First-principles data

* ordered PbZr$_{0.5}$Ti$_{0.5}$O$_3$ (I4mm): PBE ΔE$_f$ -2.41 eV atom⁻¹
* gadolinium nitride, film with its surfaces parallel to the (001) planes, film thickness ~12 Å: PBE magnetic moment 3.50 μB/atom
* CaY$_2$Te$_2$Se$_2$ (P2/m): PET-OMat-S+D3(BJ) (machine-learned potential) V/N 30.5 Å³/atom
* B20 NiSi (P213), neutral C interstitial, 32-atom cell: PBEsol largest displacement of a host atom 0.539 Å
* (11$\bar{2}$0) MnNiAl surface (P6$_3$/mmc), t$_{film}$ = 4.1 Å: LDA near-Fermi-level density of states (DOS, window half-width ≈ 0.2 eV) 1.157 states/eV per atom, spin polarization around the Fermi energy -36.80 %, largest local magnetic moment (spin contribution) 3.297 μ_B
* Ga3Al9O17N (P1): r2SCANh+D4 (remark: doubtful) theoretical largest energy gap near the Fermi level 3.091 eV
* ordered AlSe$_{0.5}$S$_{0.5}$ (P$\bar{3}$m1): PBEsol+D3 ΔE$_f$ -0.78 eV atom⁻¹
* (1 0 0) zircon-type yttrium orthovanadate surface, t$_{film}$ = 10.7 Å: PBEsol ionization potential (IP) 7.32 eV
* (0 1 0) TiTa$_2$NbO$_8$ surface (Imm2), t$_{film}$ = 3.4 Å: r2SCAN (remark: doubtful: it includes the strain energy of another functional's geometry) γ$_{surf}$ 1.11 J/m2
* ordered Al$_2$Hf$_{0.5}$Zr$_{0.5}$O$_5$ (Amm2): r2SCAN V/N 11.1 Å³/atom
* Sr$_2$OsH$_6$ (Fm$\bar{3}$m): MACE-MPA-0+D3(BJ) (machine-learned potential) ΔE$_f$ -0.67 eV atom⁻¹
* (1 0 0) Ni$_2$Cu$_5$ surface (C2/m), t$_{film}$ = 12.4 Å: PET-OMat-S (machine-learned potential) γ$_{surf}$ 1.86 J/m2
* GaN, (10-10) film, about 8 Å thick, with Al for the outermost Ga: PBE0@PBE theoretical smallest direct gap 3.804 eV
* β-Ga2O3 (C2/m), (100) surface, 11.9 Å film: revPBE+D3(BJ) ionization potential (IP) 6.87 eV
* hcp Ir (P63/mmc), (0001) surface, 20.0 Å film: vdW-DF-C09 (remark: doubtful: it includes the strain energy of another functional's geometry) γ$_{surf}$ 3.15 J/m2
* ZrSiO4 (I41/amd), (110) surface, 4.6 Å film: rigid-ion Morse (force field) γ$_{surf}$ 2.25 J/m2
* ordered Mg$_{0.4}$Zn$_{0.6}$S$_{0.8}$Se$_{0.2}$ (Cm), neutral vacancy on the Mg sublattice (next to 4 S), vs. pure elements, 30 atoms/cell: PBEsol defect formation enthalpy ΔH$_f$ 5.70 eV
* VNbC$_2$ (P$\bar{6}$m2): PBEsol near-Fermi-level density of states (DOS, window half-width ≈ 0.4 eV) 0.792 states/eV per atom, spin polarization around the Fermi energy 1.41 %, largest local magnetic moment (spin contribution) 0.236 μ_B
* NiPd (R-3m), (11-20) surface, 7.9 Å film: PBE magnetic moment 0.53 μB/atom
* (0 1 0) Nb$_2$VSn surface (Ama2), t$_{film}$ = 3.7 Å: LDA E$_{vac}$ − E$_F$ 4.63 eV
* L11 NiCu (R-3m), (10-10) surface, 5.0 Å film: PBEsol E$_{vac}$ − E$_F$ 4.83 eV
* simple cubic germanium, neutral Ge vacancy, 32-atom simulation cell: LDA near-Fermi-level density of states (DOS, window half-width ≈ 0.4 eV) 0.431 states/eV per atom
* ordered Hf$_{0.25}$Zr$_{0.75}$N (Cmmm): optB88-vdW theoretical energy band gap 0.00 eV
* WMoRu6 (P-6m2), Ag substituting for Ru (site 1 of 2), 8.33% Ag: LAK near-Fermi-level density of states (DOS, window half-width ≈ 0.4 eV) 0.767 states/eV per atom
* CrB (Cmcm): r2SCAN near-Fermi-level density of states (DOS, window half-width ≈ 0.2 eV) 0.605 states/eV per atom, average Fermi velocity 3.589 10⁵ m/s
* W$_3$Ge$_2$Si$_4$ (C2/m): LDA shortest interatomic distance 2.568 Å
* HfTiO4 (P-421m), (100) surface, 9.4 Å film: PBE theoretical energy band gap 2.94 eV [expt.: HfTiO4 (orthorhombic, Pbcn): optical gap 3.42 eV (film, annealed, indirect allowed transition, XPS Hf:Ti 0.38:0.62, optical absorption)]
* (11$\bar{2}$0) Ga$_2$NAs surface (P3m1), t$_{film}$ = 7.1 Å: PET-OMat-S (machine-learned potential) γ$_{surf}$ 0.02 J/m2
* GeTiO3 (R-3), sheet, 2 layers: HSE06 theoretical energy band gap 2.33 eV
* (11$\bar{2}$0) KNaGe$_7$ surface (P3m1), t$_{film}$ = 9.4 Å: PBE average nearest-neighbor distance ⟨d$_{NN}$⟩ 2.713 Å, slab thickness between the outermost nuclei 9.585 Å, shortest interatomic distance 2.524 Å
* Cr$_5$Te$_3$S$_5$ (Cm): PBEsol magnetic moment 1.07 μB/atom
* rhombohedral bismuth telluride (R$\bar{3}$m), 2D form, 1L: r2SCAN+D4 ionization potential (IP) 5.63 eV [expt.: Bi2Te3 (R-3m): ionisation energy 5.3 eV (photoemission threshold)]